Relaxed structures from a DFT study of an N vacancy near the interface of Si3N4 on the polar faces of Al0.25Ga0.75N

They can include metastable forms and reference structures, such as a clean host or a free molecule. Learned potentials proposed many of the starting structures, and made any amorphous part.

A periodic cell (Al20Ga55H21N145Si50, charge -3), relaxed in r2SCAN:
291
Lattice="11.4786 0 0 -0.4415 11.4701 0 -0.3003 -0.2072 23.7841" pbc="T T T"
H 7.248 10.339 0.009
N 10.19 1.196 0.474
N 0.039 6.636 0.521
N 9.163 4.413 0.666
N 6.97 1.992 0.76
N 3.817 2.72 0.821
N 0.739 3.519 0.827
N 6.079 5.032 0.758
N 2.102 8.904 0.835
N 10.544 9.687 0.818
N 4.291 11.081 0.761
N 1.623 0.419 0.934
N 3.087 5.81 0.925
N 8.288 7.379 0.903
N 5.223 8.044 0.896
N 7.451 10.431 0.993
Ga 8.725 2.493 1.261
Ga 10.13 7.859 1.331
Al 9.234 10.979 1.318
Ga 6.522 0.295 1.424
Ga 3.343 0.899 1.438
Al 0.386 1.678 1.354
Ga 5.674 3.193 1.405
Ga 10.936 4.875 1.406
Ga 7.83 5.579 1.443
Al 4.747 6.27 1.446
Ga 1.775 7.05 1.379
Al 0.817 10.195 1.418
Ga 2.562 4.103 1.455
Ga 6.969 8.639 1.534
Ga 3.879 9.336 1.485
N 9.211 10.945 3.228
N 0.341 1.76 3.267
N 8.761 2.533 3.268
N 10.944 4.851 3.318
N 10.082 7.848 3.287
N 0.836 10.081 3.324
N 6.5 0.224 3.361
N 3.468 0.966 3.381
N 5.639 3.337 3.357
N 2.555 4.065 3.4
N 7.802 5.561 3.361
N 4.8 6.331 3.362
N 1.714 7.116 3.371
N 6.919 8.626 3.437
N 3.867 9.331 3.404
Ga 1.661 0.45 3.934
Ga 10.074 1.255 3.944
Al 3.018 5.835 3.937
Ga 6.976 2.029 3.951
Ga 3.883 2.765 3.998
Ga 0.782 3.523 3.977
Ga 9.177 4.302 3.977
Al 6.073 5.07 3.985
Ga -0.062 6.617 4.01
Ga 8.311 7.355 3.979
Al 5.184 8.087 3.998
Al 2.11 8.862 3.998
Ga 10.52 9.649 3.952
Ga 7.436 10.455 3.96
Ga 4.322 11.153 4.033
N 1.672 0.461 5.903
N 10.078 1.24 5.895
N 6.961 1.977 5.913
N 3.88 2.763 5.939
N 0.757 3.55 5.929
N 9.226 4.328 5.927
N 6.097 5.065 5.869
N 2.97 5.851 5.854
N 8.297 7.385 5.903
N 5.138 8.138 5.86
N 2.131 8.86 5.894
N 10.505 9.641 5.906
N 7.399 10.492 5.895
N -0.066 6.574 5.962
N 4.344 11.14 5.98
Al 6.521 0.232 6.535
Ga 8.742 2.515 6.524
Ga 2.549 4.059 6.541
Al 10.964 4.811 6.54
Ga 4.752 6.334 6.522
Al 1.69 7.105 6.504
Ga 6.929 8.676 6.465
Al 3.858 9.377 6.52
Ga 3.43 0.975 6.579
Ga 0.362 1.742 6.575
Ga 5.656 3.285 6.558
Ga 7.859 5.606 6.557
Ga 10.046 7.871 6.607
Ga 0.796 10.145 6.577
Ga 9.187 10.927 6.55
N 6.825 8.72 8.346
N 6.499 0.258 8.432
N 10.991 4.785 8.425
N 1.702 7.102 8.387
N 3.86 9.355 8.404
N 3.397 1.019 8.546
N 0.403 1.698 8.545
N 8.746 2.513 8.462
N 5.624 3.321 8.514
N 2.604 4.012 8.498
N 7.831 5.615 8.493
N 4.812 6.331 8.473
N 9.188 10.919 8.495
N 10.01 7.884 8.565
N 0.802 10.19 8.551
Ga 9.194 4.33 9.048
Al 5.169 8.122 9.009
Ga 10.069 1.231 9.127
Ga 6.971 2.021 9.108
Al 3.9 2.775 9.122
Ga 0.835 3.511 9.148
Al 6.124 5.075 9.087
Ga 3.012 5.825 9.101
Ga -0.067 6.598 9.056
Ga 2.116 8.86 9.133
Ga 7.389 10.43 9.063
Ga 4.288 11.145 9.066
Al 1.694 0.449 9.193
Ga 10.504 9.66 9.236
Ga 8.132 7.484 9.279
N 5.122 8.104 10.889
N 3.947 2.775 11.025
N 9.268 4.225 10.955
N 6.236 5.055 10.965
N 3.017 5.82 11.045
N 0.104 6.555 10.958
N 7.405 10.434 11.019
N 4.249 11.06 11.015
N 1.692 0.433 11.137
N 10.079 1.246 11.075
N 7.047 1.983 11.078
N 0.86 3.448 11.149
N 2.167 8.799 11.099
N 10.51 9.64 11.238
Ga 7.03 8.5 11.318
Ga 11.013 4.82 11.53
Ga 4.841 6.279 11.53
Ga 6.468 0.16 11.585
Al 8.803 2.541 11.593
Ga 5.736 3.293 11.634
Ga 8.117 5.76 11.553
Ga 10.034 7.656 11.591
Al 3.909 9.28 11.613
Ga 3.495 0.982 11.692
Al 0.351 1.68 11.675
Al 1.727 7.045 11.689
Ga 9.12 10.952 11.737
Ga 2.63 4.051 11.779
Ga 0.887 10.063 11.876
H 0.221 1.537 13.26
N 7.037 8.241 13.317
N 6.084 -0.043 13.411
H 3.967 1.218 13.355
N 8.956 2.928 13.401
N 5.002 6.123 13.444
N 10.816 5.178 13.467
N 10.054 7.818 13.537
N 8.084 5.751 13.553
N 1.442 7.12 13.568
N 4.086 8.696 13.555
N 5.6 3.181 13.716
N 2.97 4.262 13.663
N 9.004 -0.005 13.825
N 1.612 9.807 13.83
H 0.003 4.511 13.879
Si 9.16 4.548 13.946
H 4.292 9.633 13.941
H 6.567 3.41 13.966
Si 8.439 7.406 13.972
Si 5.543 7.625 13.976
Si -0.176 6.823 14.119
Si 4.58 4.664 14.189
H 0.46 2.638 14.291
Si 2.421 8.325 14.313
Si 5.502 1.318 14.357
H 9.301 10.954 14.35
Si 6.939 11.198 14.478
Si 8.814 1.708 14.571
N 0.575 3.357 15.024
N 7.213 1.388 15.115
Si 2.194 3.883 15.118
Si 0.924 10.579 15.108
N 1.541 0.785 15.368
N 10.697 10.622 15.526
N 9.221 4.295 15.62
N 3.388 2.718 15.708
N 5.724 7.661 15.71
N 8.486 7.873 15.697
N 4.642 0.426 15.774
N 10.093 1.814 15.772
N 6.597 10.175 15.781
N 4.726 4.828 15.932
N -0.356 6.771 15.879
Si 10.631 3.431 16.03
N 2.834 8.025 16.01
Si -0.093 0.788 16.108
Si 3.032 1.157 16.145
H 9.08 5.105 16.207
N 1.969 5.234 16.254
Si 7.059 8.591 16.277
Si 9.824 7.579 16.728
Si 4.41 7.916 16.719
Si 4.561 3.335 16.818
N 1.314 10.014 16.761
Si 5.273 10.853 16.761
H 6.412 2.024 16.873
Si 3.471 5.387 17.04
Si 0.517 5.733 17.006
Si -0.34 10.189 17.147
Si 2.54 9.143 17.444
N 4.275 9.552 17.387
N -0.388 4.193 17.471
N 5.718 2.35 17.557
H 6.828 6.039 17.675
N -0.131 0.307 17.842
N 2.592 1.352 17.788
N 10.324 8.905 17.787
N 9.412 6.434 17.932
N 4.094 6.692 17.938
N 6.87 0.114 18.021
N 3.525 3.998 18.045
N 7.099 8.76 17.998
H 2.015 0.628 18.189
H 8.77 2.131 18.429
N 0.623 6.731 18.444
Si 7.942 5.989 18.634
Si 7.386 10.354 18.723
Si 2.685 2.737 18.779
Si 10.069 3.878 18.897
Si 5.938 1.275 18.988
N 9.642 2.198 18.951
N 8.363 4.426 19.186
Si 10.579 6.507 19.217
N 2.128 8.836 19.184
Si 10.377 0.684 19.252
N 8.992 10.665 19.343
Si 10.124 9.291 19.483
Si 6.514 8.124 19.561
Si 4.292 6.275 19.661
N 4.991 -0.059 19.796
N 1.309 3.032 19.804
Si 1.62 7.259 19.79
N 10.932 4.971 19.926
N 3.814 2.305 19.974
N 5.437 4.901 20.006
N 2.585 5.857 20.122
N 7.509 6.858 20.087
N 4.908 7.921 20.119
N 6.406 2.478 20.214
N 9.911 7.768 20.163
N 6.651 9.752 20.163
Si 7.117 4.046 20.285
N 2.155 0.315 20.351
N -0.014 9.884 20.437
Si 1.731 10.059 20.42
Si 1.129 4.648 20.465
Si 3.785 0.744 20.638
Si 4.902 3.37 20.602
Si 4.794 9.74 20.646
N 11.001 0.94 20.95
Si 1.133 1.595 20.884
H -0.371 10.707 20.943
Si 8.705 7.367 21.315
N 0.719 7.359 21.402
H 0.181 8.225 21.365
N 3.15 9.877 21.514
Si 7.271 10.095 21.766
N 8.381 0.275 22.003
N 7.347 4.321 22.022
N 0.775 4.82 22.174
N 9.55 6.023 22.199
N 8.21 8.741 22.158
N 5.536 10.153 22.247
H 7.584 0.826 22.346
N 4.078 0.944 22.317
N 4.51 3.647 22.255
Si 9.841 1.228 22.386
N 1.67 2.296 22.373
N 10.108 3.026 22.364
H 5.473 6.133 22.376
Si -0.158 6.24 22.5
Si 8.957 4.396 22.684
Si 5.765 4.747 22.795
Si 4.052 10.83 22.803
Si 3.419 2.413 22.888
Si 0.362 3.337 22.89
H 1.866 8.674 23.597
H 10.201 9.466 23.577
H 7.933 7.329 23.676
H 4.95 7.891 23.659

A periodic cell (Al20Ga55H21N145Si50, charge -1), relaxed in r2SCAN:
291
Lattice="11.4786 0 0 -0.4415 11.4701 0 -0.3003 -0.2072 23.7841" pbc="T T T"
H 7.291 10.314 0.014
N 10.205 1.202 0.472
N 0.052 6.632 0.532
N 9.179 4.409 0.675
N 7 1.98 0.783
N 3.842 2.716 0.833
N 0.758 3.525 0.833
N 6.101 5.026 0.767
N 2.142 8.9 0.83
N 10.575 9.684 0.814
N 4.315 11.079 0.776
N 1.648 0.42 0.932
N 3.119 5.805 0.936
N 8.316 7.372 0.914
N 5.258 8.04 0.909
N 7.48 10.422 1
Ga 8.75 2.501 1.251
Ga 10.152 7.86 1.329
Al 9.26 10.971 1.313
Ga 6.55 0.276 1.427
Ga 3.37 0.895 1.439
Al 0.415 1.679 1.352
Ga 5.7 3.189 1.406
Ga 10.957 4.871 1.397
Ga 7.846 5.574 1.448
Ga 1.806 7.049 1.365
Al 0.855 10.191 1.404
Ga 2.589 4.1 1.456
Al 4.778 6.268 1.457
Ga 7.001 8.632 1.544
Ga 3.918 9.329 1.498
N 9.237 10.942 3.227
N 0.37 1.753 3.265
N 8.802 2.521 3.257
N 10.973 4.841 3.305
N 10.121 7.843 3.284
N 0.883 10.078 3.309
N 6.546 0.203 3.373
N 3.507 0.955 3.381
N 5.679 3.323 3.363
N 2.588 4.056 3.399
N 7.84 5.549 3.366
N 4.845 6.327 3.377
N 1.757 7.112 3.357
N 6.966 8.611 3.447
N 3.92 9.317 3.421
Ga 1.699 0.446 3.923
Ga 10.109 1.244 3.949
Ga 7.013 2.01 3.945
Al 3.06 5.827 3.927
Ga 10.566 9.657 3.919
Ga 3.917 2.755 3.993
Ga 0.816 3.517 3.968
Ga 9.21 4.293 3.971
Al 6.112 5.058 3.994
Ga -0.011 6.603 3.98
Ga 8.349 7.342 3.982
Al 5.242 8.076 4.03
Al 2.155 8.855 3.991
Ga 7.47 10.426 3.986
Ga 4.361 11.143 4.039
N 3.022 5.838 5.844
N 1.711 0.464 5.887
N 10.105 1.233 5.898
N 7.005 1.948 5.91
N 3.913 2.752 5.929
N 0.786 3.54 5.918
N 9.257 4.312 5.919
N 6.146 5.046 5.88
N 0.002 6.543 5.915
N 8.368 7.362 5.906
N 5.229 8.126 5.91
N 2.187 8.851 5.887
N 10.559 9.67 5.856
N 7.439 10.437 5.937
N 4.388 11.127 5.984
Al 6.569 0.2 6.549
Ga 8.773 2.509 6.535
Ga 5.691 3.257 6.546
Ga 2.581 4.048 6.529
Al 10.994 4.801 6.529
Ga 4.795 6.312 6.531
Al 1.744 7.092 6.486
Ga 10.154 7.877 6.5
Al 3.918 9.359 6.528
Ga 3.471 0.962 6.568
Ga 0.396 1.735 6.567
Ga 7.902 5.595 6.573
Ga 7.025 8.616 6.568
Ga 0.852 10.145 6.55
Ga 9.227 10.914 6.553
N 6.557 0.192 8.449
N 10.994 4.787 8.42
N 1.766 7.093 8.367
N 10.215 7.935 8.39
N 3.947 9.321 8.407
N 3.44 0.997 8.522
N 0.422 1.697 8.533
N 8.759 2.517 8.473
N 5.646 3.274 8.493
N 2.613 3.996 8.484
N 7.853 5.625 8.518
N 4.837 6.298 8.477
N 7.001 8.578 8.521
N 0.882 10.206 8.513
N 9.223 10.914 8.498
Ga -0.003 6.605 9.008
Al 5.236 8.067 9.044
Ga 10.085 1.236 9.121
Ga 6.985 1.98 9.108
Al 3.905 2.751 9.107
Ga 0.836 3.517 9.142
Ga 9.19 4.341 9.07
Al 6.119 5.03 9.082
Ga 3.031 5.805 9.093
Ga 2.172 8.856 9.112
Ga 7.448 10.37 9.122
Ga 4.321 11.121 9.071
Al 1.733 0.46 9.177
Ga 10.592 9.699 9.185
Ga 8.492 7.438 9.285
N 0.006 6.626 10.924
N 5.099 8.052 10.908
N 3.856 2.73 11.003
N 9.105 4.389 10.988
N 6.002 4.897 10.953
N 2.92 5.816 11.035
N 4.251 11.03 11.009
N 1.686 0.469 11.102
N 10.028 1.302 11.06
N 7.021 1.919 11.076
N 0.77 3.491 11.135
N 2.154 8.81 11.08
N 7.429 10.258 11.072
N 10.599 9.815 11.206
Ga 10.029 7.925 11.399
Ga 10.914 4.889 11.51
Ga 6.954 8.29 11.52
Ga 6.479 0.068 11.592
Al 8.745 2.607 11.577
Ga 5.626 3.156 11.636
Ga 7.637 5.768 11.604
Ga 4.725 6.236 11.552
Al 3.896 9.258 11.613
Ga 3.469 0.951 11.711
Al 0.32 1.699 11.655
Al 1.652 7.07 11.667
Ga 9.11 10.99 11.741
Ga 2.564 4.04 11.774
Ga 0.933 10.128 11.872
H 0.203 1.508 13.235
H 3.766 1.119 13.3
N 6.072 -0.027 13.422
N 8.908 2.948 13.387
N 10.754 5.214 13.438
N 9.934 7.816 13.371
N 8.02 5.783 13.532
N 4.979 6.109 13.455
N 1.365 7.161 13.539
N 6.949 8.316 13.469
N 2.934 4.265 13.65
N 4.032 8.686 13.567
N 5.549 3.122 13.729
N 8.999 -0.003 13.803
N 1.569 9.838 13.826
H 6.525 3.369 13.933
H -0.051 4.556 13.857
Si 9.106 4.577 13.912
Si -0.265 6.866 14.05
Si 8.367 7.434 13.981
Si 5.468 7.618 14.042
H 4.239 9.623 13.953
Si 4.538 4.648 14.201
H 0.415 2.663 14.271
Si 2.359 8.342 14.315
H 9.302 10.969 14.342
Si 5.57 1.32 14.423
Si 6.938 11.166 14.477
Si 8.808 1.716 14.556
N 0.527 3.395 14.988
N 7.228 1.372 15.132
Si 2.15 3.897 15.108
Si 0.883 10.611 15.11
N 1.504 0.814 15.377
N 10.657 10.65 15.534
N 9.179 4.328 15.587
N 3.343 2.74 15.712
N 8.463 7.892 15.693
N 4.633 0.458 15.77
N 10.068 1.84 15.764
N -0.409 6.82 15.829
N 5.674 7.651 15.759
N 6.569 10.179 15.797
N 4.691 4.833 15.938
Si 10.589 3.465 16.006
N 2.787 8.047 16.012
Si -0.124 0.816 16.125
Si 3.004 1.178 16.143
H 9.029 5.13 16.184
N 1.933 5.257 16.235
Si 7.022 8.592 16.284
Si 9.792 7.603 16.73
Si 4.355 7.929 16.746
Si 4.52 3.344 16.831
N 1.275 10.038 16.757
Si 5.25 10.865 16.773
H 6.397 2.058 16.907
Si 3.425 5.394 17.044
Si 0.477 5.772 16.968
Si -0.377 10.21 17.152
N 11.053 4.222 17.447
Si 2.495 9.168 17.447
N 4.231 9.575 17.391
N 5.681 2.365 17.573
H 6.796 6.053 17.686
N 2.585 1.349 17.796
N 10.29 8.926 17.792
N -0.161 0.327 17.859
N 9.385 6.449 17.925
N 4.038 6.699 17.948
N 6.845 0.124 18.03
N 7.078 8.766 18.004
N 3.479 4.007 18.052
H 2.022 0.615 18.197
N 0.593 6.756 18.419
H 8.748 2.142 18.478
Si 7.919 6 18.635
Si 7.363 10.361 18.728
Si 2.658 2.735 18.79
Si 10.053 3.894 18.888
Si 5.912 1.281 19.001
N 9.632 2.214 18.979
N 8.344 4.436 19.183
Si 10.557 6.519 19.205
N 2.096 8.851 19.189
Si 10.351 0.692 19.273
N 8.967 10.676 19.363
Si 10.102 9.301 19.492
Si 6.493 8.127 19.566
Si 4.261 6.28 19.666
N 4.971 -0.054 19.809
N 1.278 3.028 19.816
Si 1.592 7.269 19.778
N 10.919 4.986 19.917
N 3.789 2.314 19.992
N 5.415 4.91 20.015
N 2.549 5.86 20.119
N 7.492 6.864 20.096
N 4.885 7.925 20.12
N 6.388 2.485 20.221
N 9.894 7.773 20.163
N 6.631 9.756 20.169
Si 7.103 4.053 20.285
N 2.135 0.319 20.369
Si 1.71 10.064 20.435
Si 1.11 4.656 20.457
N -0.037 9.892 20.453
Si 4.885 3.378 20.608
Si 3.767 0.749 20.651
Si 4.775 9.741 20.652
Si 1.12 1.6 20.906
N 10.98 0.939 20.996
H -0.396 10.708 20.965
Si 8.691 7.375 21.315
N 0.699 7.371 21.406
H 0.156 8.234 21.367
N 3.134 9.879 21.529
Si 7.256 10.096 21.766
N 8.364 0.285 22.018
N 7.348 4.323 22.027
N 0.768 4.831 22.173
N 9.544 6.033 22.212
N 8.203 8.749 22.168
N 4.07 0.943 22.331
N 4.511 3.65 22.269
N 5.528 10.149 22.257
H 7.563 0.826 22.367
Si 9.806 1.259 22.375
N 1.668 2.301 22.391
N 10.108 3.039 22.376
H 5.476 6.141 22.395
Si -0.164 6.246 22.495
Si 8.958 4.407 22.685
Si 5.768 4.751 22.799
Si 4.05 10.829 22.81
Si 3.425 2.416 22.897
Si 0.371 3.354 22.894
H 1.923 8.675 23.593
H 10.222 9.456 23.573
H 7.956 7.321 23.687
H 4.986 7.889 23.672

A periodic cell (Al20Ga55H21N145Si50, charge -1), relaxed in r2SCAN:
291
Lattice="11.4786 0 0 -0.4415 11.4701 0 -0.3003 -0.2072 23.7841" pbc="T T T"
H 7.292 10.301 0.016
N 10.196 1.189 0.472
N 0.039 6.623 0.539
N 9.171 4.399 0.676
N 6.987 1.964 0.771
N 3.825 2.705 0.831
N 0.747 3.513 0.834
N 6.085 5.017 0.765
N 2.121 8.888 0.845
N 10.561 9.669 0.822
N 4.3 11.068 0.774
N 1.631 0.402 0.94
N 3.095 5.798 0.934
N 8.301 7.36 0.914
N 5.239 8.033 0.904
N 7.47 10.41 1.003
Ga 8.738 2.483 1.237
Ga 10.137 7.847 1.335
Al 9.25 10.955 1.321
Ga 6.536 0.262 1.422
Ga 3.354 0.881 1.437
Al 0.403 1.668 1.353
Ga 5.685 3.173 1.389
Ga 10.95 4.864 1.398
Ga 7.831 5.561 1.443
Al 4.755 6.261 1.447
Ga 1.786 7.038 1.382
Al 0.835 10.176 1.422
Ga 2.576 4.09 1.456
Ga 6.983 8.62 1.542
Ga 3.898 9.319 1.499
N 8.789 2.492 3.238
N 9.227 10.915 3.238
N 0.357 1.741 3.267
N 5.656 3.299 3.342
N 10.966 4.837 3.306
N 10.097 7.826 3.289
N 0.855 10.059 3.331
N 6.527 0.183 3.367
N 3.486 0.936 3.38
N 2.573 4.046 3.4
N 7.819 5.528 3.361
N 4.814 6.319 3.364
N 1.727 7.099 3.376
N 6.944 8.595 3.445
N 3.894 9.303 3.422
Ga 1.679 0.429 3.93
Ga 10.097 1.222 3.942
Ga 6.994 1.994 3.926
Ga 9.204 4.264 3.938
Al 3.034 5.818 3.936
Ga 3.896 2.738 3.986
Ga 0.802 3.505 3.969
Al 6.074 5.038 3.96
Ga -0.044 6.6 4.009
Ga 8.328 7.325 3.979
Al 5.218 8.063 4.024
Al 2.134 8.841 4.009
Ga 10.543 9.623 3.954
Ga 7.453 10.409 3.984
Ga 4.341 11.126 4.039
N 6.077 5.016 5.831
N 1.687 0.437 5.896
N 10.1 1.201 5.888
N 6.984 1.932 5.888
N 3.884 2.729 5.921
N 0.774 3.53 5.918
N 9.263 4.267 5.873
N 2.985 5.835 5.856
N 8.326 7.324 5.903
N 5.202 8.113 5.902
N 2.166 8.836 5.909
N 10.529 9.61 5.907
N 7.424 10.419 5.934
N -0.048 6.554 5.958
N 4.367 11.108 5.985
Al 6.549 0.186 6.534
Ga 8.76 2.474 6.503
Ga 5.662 3.234 6.525
Ga 2.567 4.039 6.53
Al 10.979 4.791 6.525
Ga 7.86 5.511 6.459
Ga 4.769 6.306 6.526
Al 1.705 7.084 6.515
Al 3.901 9.343 6.543
Ga 3.45 0.943 6.568
Ga 0.384 1.724 6.565
Ga 10.065 7.84 6.602
Ga 6.995 8.597 6.555
Ga 0.825 10.122 6.572
Ga 9.214 10.893 6.558
N 7.791 5.426 8.343
N 6.542 0.189 8.428
N 8.759 2.458 8.435
N 10.992 4.79 8.414
N 1.703 7.094 8.401
N 3.941 9.306 8.431
N 3.421 0.981 8.524
N 0.425 1.696 8.53
N 5.61 3.238 8.472
N 2.611 4.003 8.486
N 4.822 6.305 8.477
N 6.985 8.573 8.499
N 0.842 10.174 8.54
N 9.226 10.899 8.5
N 10.015 7.872 8.554
Ga 9.197 4.271 8.994
Al 6.083 4.986 9.028
Ga 10.095 1.221 9.113
Ga 6.979 1.976 9.086
Al 3.888 2.74 9.106
Ga 0.838 3.523 9.137
Ga 3.014 5.818 9.103
Ga -0.076 6.617 9.071
Al 5.259 8.072 9.075
Ga 2.165 8.851 9.134
Ga 7.443 10.383 9.093
Ga 4.318 11.12 9.071
Al 1.719 0.446 9.182
Ga 8.226 7.173 9.243
Ga 10.548 9.666 9.231
N 9.213 4.301 10.911
N 6.074 4.96 10.914
N 10.088 1.344 11.047
N 3.893 2.772 11.004
N 2.959 5.88 11.046
N -0.094 6.739 10.985
N 5.336 8.1 10.953
N 7.453 10.498 11.033
N 4.276 11.059 11.009
N 1.724 0.505 11.106
N 7.036 1.995 11.055
N 0.82 3.542 11.129
N 2.229 8.827 11.096
N 10.652 9.89 11.238
Ga 7.858 5.705 11.335
Ga 10.953 4.93 11.501
Ga 4.818 6.293 11.547
Ga 6.475 0.181 11.586
Al 0.366 1.75 11.649
Al 8.783 2.601 11.559
Ga 5.664 3.233 11.628
Ga 7.303 8.62 11.585
Al 4.006 9.261 11.61
Ga 3.504 0.989 11.707
Al 1.64 7.112 11.678
Ga 9.937 8.13 11.68
Ga 9.159 11.081 11.748
Ga 2.607 4.091 11.777
Ga 1.006 10.164 11.879
H 0.238 1.555 13.228
H 3.823 1.161 13.303
N 8.132 5.852 13.316
N 6.091 -0.003 13.416
N 8.926 2.974 13.365
N 10.807 5.236 13.432
N 5.027 6.118 13.453
N 6.996 8.322 13.475
N 1.419 7.171 13.559
N 10.047 7.895 13.576
N 4.076 8.705 13.563
N 5.571 3.152 13.722
N 2.956 4.289 13.659
N 9.017 0.033 13.801
H -0.009 4.563 13.844
Si 9.141 4.619 13.845
N 1.605 9.862 13.831
H 6.547 3.391 13.934
H 4.289 9.641 13.947
Si 8.427 7.454 13.977
Si 5.506 7.632 14.028
Si -0.189 6.866 14.118
Si 4.562 4.668 14.203
H 0.432 2.682 14.274
Si 2.403 8.366 14.314
H 9.319 11.009 14.344
Si 5.568 1.34 14.413
Si 8.814 1.753 14.547
Si 6.955 11.198 14.48
N 0.542 3.412 14.993
N 7.236 1.401 15.129
Si 2.168 3.909 15.114
Si 0.892 10.624 15.11
N 1.512 0.827 15.378
N 9.183 4.385 15.53
N 10.662 10.672 15.53
N 3.362 2.745 15.709
N 8.458 7.833 15.717
N 4.646 0.463 15.767
N 10.071 1.871 15.759
N 5.684 7.663 15.752
N 6.595 10.188 15.79
N 4.711 4.84 15.943
N -0.369 6.793 15.877
Si 10.584 3.5 15.985
N 2.805 8.058 16.013
Si -0.12 0.838 16.126
Si 3.016 1.184 16.141
H 9.026 5.174 16.143
N 1.95 5.253 16.257
Si 7.037 8.588 16.283
Si 9.81 7.585 16.741
Si 4.371 7.937 16.747
Si 4.538 3.347 16.831
N 1.277 10.042 16.756
Si 5.265 10.869 16.769
H 6.41 2.056 16.907
Si 0.497 5.753 17.005
Si 3.448 5.397 17.052
Si -0.377 10.218 17.146
N 11.039 4.218 17.447
Si 2.505 9.175 17.444
N 4.244 9.584 17.392
N 5.696 2.366 17.575
H 6.805 6.056 17.688
N 2.594 1.354 17.793
N 10.3 8.925 17.788
N -0.162 0.335 17.856
N 9.397 6.444 17.944
N 6.855 0.126 18.031
N 4.057 6.705 17.952
N 7.081 8.77 18.004
N 3.5 4.007 18.057
H 2.027 0.621 18.191
N 0.604 6.742 18.45
H 8.747 2.135 18.472
Si 7.925 6 18.64
Si 7.369 10.361 18.729
Si 2.669 2.737 18.789
Si 10.047 3.888 18.892
Si 5.92 1.281 19.003
N 9.623 2.208 18.985
N 8.343 4.434 19.187
Si 10.563 6.511 19.225
N 2.105 8.849 19.187
Si 10.35 0.691 19.273
N 8.974 10.672 19.361
Si 10.109 9.297 19.489
Si 6.498 8.129 19.565
Si 4.27 6.282 19.672
N 4.977 -0.055 19.809
N 1.287 3.028 19.814
Si 1.603 7.269 19.794
N 10.918 4.971 19.926
N 3.793 2.311 19.993
N 5.42 4.909 20.023
N 2.562 5.861 20.131
N 7.495 6.866 20.099
N 4.892 7.927 20.125
N 6.39 2.483 20.226
N 9.9 7.773 20.173
N 6.636 9.757 20.169
Si 7.102 4.052 20.288
N 2.138 0.319 20.363
N -0.03 9.89 20.449
Si 1.714 10.063 20.43
Si 1.113 4.652 20.463
Si 3.77 0.746 20.649
Si 4.887 3.375 20.611
Si 4.779 9.741 20.652
Si 1.121 1.597 20.901
N 10.981 0.937 20.993
H -0.391 10.703 20.963
Si 8.692 7.376 21.319
N 0.703 7.368 21.42
H 0.159 8.231 21.377
N 3.135 9.877 21.526
Si 7.256 10.095 21.768
N 8.362 0.283 22.013
N 7.345 4.322 22.031
N 0.766 4.825 22.179
N 9.543 6.029 22.214
N 8.202 8.748 22.174
N 4.067 0.938 22.331
N 4.504 3.646 22.27
N 5.527 10.148 22.258
H 7.561 0.824 22.362
Si 9.804 1.252 22.372
N 1.662 2.294 22.389
N 10.103 3.032 22.378
H 5.47 6.139 22.397
Si -0.165 6.24 22.502
Si 8.954 4.402 22.686
Si 5.761 4.748 22.797
Si 4.045 10.823 22.808
Si 3.417 2.409 22.895
Si 0.366 3.346 22.895
H 1.893 8.661 23.607
H 10.21 9.442 23.581
H 7.945 7.311 23.687
H 4.968 7.887 23.667
